Simulation summary

Within HSE06-D3(BJ)//r²SCAN+rVV10, the reaction O-[C3H9Si]* + Ta(NMe2)5 → O-Ta(NMe2)4* + [C3H9Si]NMe2 (Ta(NMe2)5 = pentakis(dimethylamido)tantalum) at a full inhibitor layer of (dimethylamino)trimethylsilane (bound by SiMe3(NMe2) + H* → SiC3H9* + C2H7N; 0.7 per nm²) on model SiOCH: methylated a-SiO₂, 2.8 Si-CH₃ nm⁻², 1.4 OH nm⁻² (simulation cell cross-section 1.45 nm²) (remark: not checked against measurements; a higher saddle may lie on the way; from a constrained structure, not a true saddle; one patch of a glass that a learned potential made; the slab may have a lower form) is found to have a ΔE‡ relative to the separated reactants of 1.94 eV and an activation barrier from the adsorbed state of 2.84 eV.